Crystal	Symmetry	Case	Functional	Remark	Highest zone-center phonon frequency [cm⁻¹]
monoclinic nickel diarsenate	C2/m, #12	at 15 GPa	GGA-PBEsol	without LO-TO splitting	1056
tetragonal RbTl2NbSe4	I-42m, #121	-	GGA-PBEsol	without LO-TO splitting	313
tetragonal LuMgNO	P4/mmm, #123	+3% biaxial strain in the (110) plane, other dimensions held	GGA-PBEsol	without LO-TO splitting	467
orthorhombic BaCaZnBi2	Cmc21, #36	+1.5% biaxial strain in the (001) plane	GGA-PBEsol	without LO-TO splitting	215
K2WOCl5	I4mm	-	r²SCAN	without LO-TO splitting	969
KAg2CuO2	I4/mmm	-	SevenNet-l3i5 (machine-learned potential)	without LO-TO splitting	657
monoclinic HfSn3O8	P2/m, #10	-	GGA-PBEsol	without LO-TO splitting	754
rhombohedral NiAlO3	R-3, #148	-	GGA-PBEsol	without LO-TO splitting	663
hexagonal AuCoO2	P63/mmc, #194	-	r²SCAN	without LO-TO splitting	674
tetragonal Cs2MoOBr5	I4mm, #107	on the lattice of Cs2MoOCl5	r²SCAN	without LO-TO splitting	968
tetragonal AgIr7	P4/mmm, #123	-1.5% biaxial strain in the (110) plane	optPBE-vdW	without LO-TO splitting	205
Ag2CdI4	I-42m	-1.2% biaxial strain in the (100) plane	r²SCAN	without LO-TO splitting	143